Relaxed structures from a DFT study of the reaction As-As + H2 → As-H + H-As of one molecule with one As-As bond in amorphous As2Se3

They can include metastable forms, forms that only their symmetry keeps from distorting, and reference structures, such as a clean host or a free molecule. Many lattices were held, and may come from another functional. Learned potentials proposed many of the starting structures, and made any amorphous part.

A cell of the film after the reaction (42 As, 2 H and 63 Se atoms), relaxed in r2SCAN+rVV10:
107
Lattice="14.9012 -0.2211 -0.0206 -0.2177 14.3998 -0.0265 -0.032 -0.0269 14.0221" pbc="T T T"
As 11.049 9.863 0.132
Se 1.885 11.993 0.169
As 12.442 3.71 0.431
As 5.705 6.197 0.464
As 4.704 1.298 0.641
As 2.03 4.194 0.803
As 1.183 0.549 0.958
As 9.445 5.429 1.118
Se 1.227 6.461 1.329
Se 13.663 11.96 1.713
Se 6.162 10.793 1.859
Se 0.521 2.743 1.979
Se 4.045 3.861 2.201
Se 9.657 7.621 2.18
As 3.879 10.095 2.398
As 8.617 12.753 2.41
Se 8.444 2.717 2.518
As 7.307 7.784 2.496
Se 10.798 13.894 2.596
Se 3.542 0.123 2.712
As -0.131 10.294 2.816
As 6.708 1.153 3.061
Se 12.668 8.963 3.105
As 10.7 2.787 3.491
As 13.287 6.637 3.502
Se 0.793 6.947 3.597
Se 4.245 7.997 3.611
H 7.115 6.772 3.7
Se 9.295 10.818 3.697
As 3.345 2.191 3.87
As 7.097 9.84 3.872
Se 14.741 0.105 4.17
Se 7.394 13.702 4.242
Se 3.571 11.313 4.435
Se 13.791 3.529 4.516
Se 10.892 0.664 4.656
H 8.207 5.049 4.719
Se 5.56 2.166 4.923
As 13.16 12.632 4.918
Se 0.15 11.356 4.968
Se 10.321 4.302 5.309
As 7.071 5.827 5.41
As 4.09 9.248 5.707
As 13.871 1.522 5.854
Se 13 6.767 5.895
Se 8.638 7.433 6.249
As 12.535 4.473 6.316
Se 1.808 8.956 6.458
Se 11.91 9.832 6.582
Se 1.171 2.153 6.912
Se 2.379 13.329 6.971
As 8.615 1.06 7.071
As 4.438 4.565 7.196
Se 1.822 5.341 7.165
Se 4.775 6.948 7.154
Se 7.112 4.078 7.289
Se 13.188 13.195 7.271
Se 5.791 11.859 7.379
Se 9.223 13.196 7.412
As 13.678 10.834 7.88
As 7.204 8.369 7.988
Se 10.373 2.307 8.138
As 2.152 7.482 8.337
As 0.382 3.82 8.452
As 4.002 12.748 8.649
As 11.05 9.029 8.699
Se 8.855 10.05 8.696
As 1.076 14.32 8.729
Se 7.004 0.817 8.896
Se 14.632 7.527 8.884
As 7.418 12.87 8.941
Se 3.094 1.364 9.603
Se 4.566 4.481 9.608
As 6.986 4.685 9.65
As 2.823 10.749 9.557
Se 7.694 6.982 9.897
Se 12.311 10.716 9.89
Se 13.212 1.351 10.012
As 10.827 0.936 10.073
Se 1.013 12.181 10.225
Se 1.571 2.969 10.399
As 12.754 3.638 10.723
As 0.34 8.69 11.045
As 10.448 2.949 11.549
Se 4.266 10.872 11.524
As 4.033 7.342 11.642
As 9.378 12.111 11.688
As 6.491 0.025 11.923
Se 13.196 7.569 11.862
Se 1.674 6.87 11.979
Se 9.95 8.85 12.243
As 3.102 12.874 12.356
Se 4.528 5.162 12.552
Se 6.318 2.199 12.725
Se 14.065 3.744 12.72
Se 8.12 10.261 12.658
Se 8.445 14.02 12.852
Se 14.345 -0.102 13.193
Se 2.65 1.433 13.323
Se 11.206 12.169 13.296
Se 7.781 5.685 13.397
As 14.411 11.936 13.403
Se 11.188 5.567 13.54
Se 11.044 1.902 13.606
Se 4.991 8.352 13.653
Se 5.062 13.285 13.854
Se 13.13 8.604 13.976
